α-cristobalite SiO2(101) surface with 4.9 single silanol groups per nm², band of the bend of OH bonded to Si (mixed with the motion of the slab's own bonds; Si-O stretch of OH bonded to Si; the lower in wavenumber of 2 such; 2 modes per cell) at the reacting site before the step O-HfCl3* + HCOOH → O-HfCl2(O2CH)* + HCl (earlier: HfCl4 binds at O-H and loses Cl as HCl), 1.6 nm² cell
functional: DFT (PBEsol)
remark: not checked against measurements; less sure, as it couples to atoms that were held
IR intensity per cell with the field normal to the surface: 110 km/mol